Computed values

Calculations on a H_i center in AlN (total magnetic moment 0 μB for q = +1 and 1 μB for q = 0, metastable configuration at q = +1) with HSE06 (remark: one charge is never the lowest (negative U); one vibration describes it poorly; such values missed their lab check) yield a HR factor, q = +1, starting at the q = 0 geometry of 17, an effective vibrational energy ħΩ of the charge +1 state along the +1/0 configuration coordinate of 223 meV and an effective vibrational energy ħΩ of the charge 0 state along the +1/0 configuration coordinate of 70 meV. Calculations on Si (Fd-3m) with In on 3.12% of the Si sites (1.5×10²¹ cm⁻³) (periodic array of neutral dopants, at the undoped r2SCAN lattice) with r2SCAN (remark: the same calculation in HSE06 missed its lab check) yield a rigid-band optical mass change on switching on spin-orbit coupling (undoped host at the same hole concentration) of 1 %. Calculations on Sb-site Si at the (111) ISF in AlSb in F-43m (defect charge of -1) with r2SCAN (VASP) yield a Bader charge on Si at the site closest to the fault plane of -2.1 e, a distance from Si on the site closest to the fault plane to its nearest Al neighbor of 2.457 Å, a distance of the Si atom from its nominal position when occupying the site nearest the fault plane of 0.00 Å, a silicon Bader net charge away from the fault (bulk-like site) of -2.2 e, a distance from Si to its nearest Al neighbor in the bulk-like region far from the fault of 2.456 Å and a Si off-site displacement (far from the fault plane) of 0.00 Å. With r2SCAN with half a core hole, we obtain for an O atom (neighbours Ga at 1.87 Å (which has 5 O), Zn at 1.97 Å (4 O), In at 2.23 Å (5 O), In at 2.31 Å (6 O); 2.96 Å from the defect) at an O vacancy (charge 0; the missing O was bonded to 2 In and 2 Zn; nearest metals Zn at 1.6 Å, Zn at 1.7 Å, In at 1.9 Å, In at 2.6 Å and Ga at 3.4 Å) in amorphous In-Ga-Zn oxide (In:Ga:Zn = 2:1:2) (1 eV broadening, energy scale calibrated to ZnO's measured peak) (remark: not checked against measurements; a learned potential made the glass) a σ_peak (O K-edge absorption, 1st of 3 peaks) of 0.92 Mb, a cross section at the 2nd of 3 maxima in the O K-edge NEXAFS of 1.28 Mb and an O K-edge XANES peak cross-section (peak 3 of 3) of 0.40 Mb. Calculations on a Si atom (bonded to 4 Si at 2.35 to 2.36 Å; 8.8 Å into the Si from the interface) in a stack of SiO2 on Si(001) with r2SCAN ΔSCF on HSE06 geometries (remark: atoms' shifts narrowly missed their lab check; one small model of the interface; the frozen core made Si's shifts 12% too large in test molecules) yield a core-level shift (CLS) of Si 2p from its mean binding energy at interior sites of the silicon layer of 0.00 eV. With ωB97M-V//ωB97X-D3(BJ), we obtain for gaseous C4H2 (name: butadiyne) (remark: not checked against measurements; unsure, as CCSD(T) disagrees; the ion is at best metastable) a vertical detachment energy of the anion of 0.85 eV. Calculations on SiClI3 adsorbed on Si-terminated ZrSi2(021) (axes c < a < b) with r2SCAN+rVV10//rev-vdW-DF2 (remark: the same calculation in rev-vdW-DF2 missed its lab check; some starts fell apart, so it may be short-lived) yield a surface binding energy of the adsorbate, Eb (negative if bound) of -0.67 eV and an energy of formation from HCl(g), SiH4(g), HI(g) and H2(g) of -3.53 eV. With r2SCAN, we obtain for S at the coincidence interface of Cu(111) with C-terminated 3C-SiC(-1-1-1) (one solute atom per 0.72 nm², matched at 13:9 surface cells, rotated by 13.9°, SiC strained by -1.4% and -1.4%) (remark: this method missed its lab check; an idealized interface, with no sites tried inside the SiC) a change in ideal work of separation per segregant atom, Rice-Wang thermodynamic model, segregant on the Cu fracture surface (negative if embrittling) of -1.17 eV and a ΔW_sep (solute on the Cu fracture surface) of -0.26 J/m². Calculations on substitutional Pt on the Se site in freestanding 2H-MoSe2 monolayer with r2SCAN+rVV10 (remark: such values missed their lab check) yield a trap level Et − Ev (0/-) of 1.63 eV, a trap depth Ec − Et (0/-) of -0.06 eV and a position of the 0/-1 defect transition level relative to E_vac of -3.95 eV. With ωB97M-V//ωB97X-D3(BJ), we obtain for the gas-phase dissociation ZnMe2(NMe3)⁺ → ZnMe2⁺ + NMe3 (remark: not checked against measurements) a ΔE_diss(0 K) of 1.88 eV. Calculations on the band of the torsion of OH bonded to Ge (the higher in wavenumber of 2 such; one mode per cell) at the reacting site after the step O-H* + Hf(NEtMe)4 → O-Hf(NEtMe)3* + HNEtMe on Ge(100)-(2×1):H,OH (one of each per dimer, OH at the same end of every dimer in a row) (cell area 1.3 nm²) with PBEsol (remark: the product may have lower forms) yield a harmonic frequency of 811 cm^-1. Calculations on an unsupported 2-cation-layer HfO2 (110) slab cleaved from the tetragonal P42/nmc phase (Miller indices referred to a 3.6 × 3.6 × 5.2 Å cell, 2 H2O adsorbed per 26 Å² surface cell on each side) with r2SCAN+rVV10 (remark: not checked against measurements) yield a σ_surf along the 5.04 Å cell vector (tension-positive convention) of -0.69 N/m, an in-plane surface stress normal to the 5.04 Å lattice vector (positive = tensile) of -0.83 N/m and a surface shear stress magnitude along the 5.04 Å cell vector of 0.01 N/m. Calculations on the elementary step CHICO* + O* → CICO* + OH* on Ru(0001) with optB88-vdW//rev-vdW-DF2 (remark: the same calculation in rev-vdW-DF2 missed its lab check; further bonds break past the saddle; the top lies below the separated reactants or products) yield an activation barrier with respect to the separately adsorbed reactants of 1.87 eV. With r2SCAN on r2SCAN+rVV10 geometries, we obtain for a surface Ru atom (bonded to 6 Al and 4 Ru, and to Cl of the adsorbate; 0.2 Å above the adsorbate-free surface's top heavy atom; one of 4 alike) beside intact adsorbed TaCl5 on clean RuAl(110) surface (surface coverage 1.00 nm⁻²) (remark: at best metastable, as a reacted form is lower) a Bader effective charge of ruthenium in the ground state of -1.44 e and a Bader charge of Ru with the core hole (hole charge included) of -1.32 e. With ωB97M-V//ωB97X-D3(BJ), we obtain for the gas-phase dissociative electron attachment e⁻ + AlH2(SMe) → AlH2⁻ + SMe (remark: not checked against measurements) a reaction threshold energy from thermochemistry at 0 K of 2.83 eV. Calculations on the splitting of surface-bound OH into adsorbed hydrogen and oxygen atoms on Si-terminated tetragonal MoSi2(112) with optB88-vdW//rev-vdW-DF2 (remark: not checked against measurements) yield a ΔrE for separately adsorbed species of -0.15 eV.